DFT results

La₂Au₁₅Sn₂ (space group #166) was studied in r²SCAN, where its interband ε2 (0.5 eV) equals 121, its interband ε2 (0.75 eV) equals 61, its interband ε2 (1 eV) equals 38, its interband ε2 (1.25 eV) equals 23, its interband ε2 (1.5 eV) equals 17 and its interband ε2 (2 eV) equals 13.
Within r²SCAN, CaRuAs₂ (space group #129) is found to have a field gradient Vzz (Ca) of -1.90 ×10²¹ V/m², a field gradient's asymmetry (Ca) of 0.00, a quadrupole coupling size (Ca) of 1.88 MHz, a highest NQR line (Ca) of 0.403 MHz, a field gradient Vzz (Ru) of 4.91 ×10²¹ V/m² and a field gradient's asymmetry (Ru) of 0.00.
Within r²SCAN+U, Ca₄CoO₆ (space group #167) is found to have a bulk over shear modulus of 1.79, a longitudinal sound speed of 7.42 km/s, a transverse sound speed of 4.20 km/s, a mean sound speed of 4.67 km/s, a Debye temperature of 606 K and a minimum lattice thermal conductivity of 1.7 W/(m K).
LaNiPdSnSb (space group #129) was studied in r²SCAN, where its absorption of a small sphere in water (400 to 700 nm) equals 18 μm²/μm³ and its absorption of a small sphere in water (700 to 1350 nm) equals 8.7 μm²/μm³.
Ti₂Fe₃Ge₂ (space group #160) was studied in r²SCAN, where its volume equals 13.4 Å³ per atom.
Within r²SCAN, KAl(SeO₄)₂ (space group #147) is found to have a bulk modulus of 28 GPa.
Within r²SCAN+rVV10, KTlPaCl6 (space group P-31c) is found to have a net magnetic moment of 0.11 μB per atom.
Within r²SCAN, Ti₂VCo₃ (space group #123) is found to have a colour CIELAB (L*) of 77, a colour CIELAB (a*) of 0.00, a colour CIELAB (b*) of -4 and a colour CIELAB (C*) of 4.
Within r²SCAN+U, MnZrV₂O₆ (space group #1) is found to have a net magnetic moment of 0.10 μB per atom.
Within r²SCAN, LiTa3Rh4Sb4 (space group I-42m) is found to have an electron mass (in the ab plane) of 0.66 m_e and an electron mass (along c) of 0.34 m_e.
RhRuF₆ (space group #149) was studied in r²SCAN, where its nearest neighbours (Ru–F) equals 1.99 Å and its nearest neighbours (Rh–F) equals 2.00 Å.
Within r²SCAN, CaHfPt₂ (space group #123) is found to have a resistivity times mean free path along worst axis of 12.6 ×10⁻¹⁶ Ω m².
Within HSE, Mg₃₀CoVO₃₂ (space group #123) is found to have a computed band gap of 2.46 eV.
FeAs2 (space group Pnnm) was studied in r²SCAN shifted to the HSE06 gap, where its refractive index at 589 nm (along a) equals 4.83, its refractive index at 589 nm (along b) equals 5.48 and its refractive index at 589 nm (along c) equals 4.55.
Sr₂AgAu₃In₄ (space group #115) was studied in r²SCAN, where its formation energy equals -0.56 eV per atom.
Within r²SCAN+rVV10, K₂ThCl₈ (space group #12) is found to have an electrons per atom (filled shells, K 3p) of 6.0, a band centre from the valence band top (filled shells, K 3p) of -11.40 eV, an electrons per atom (filled shells, Th 6d) of 2.0, an electrons per atom (filled shells, Th 5f) of 0.6, a band centre from the valence band top (filled shells, Th 5f) of -1.00 eV and an electrons per atom (filled shells, Cl 3p) of 5.4.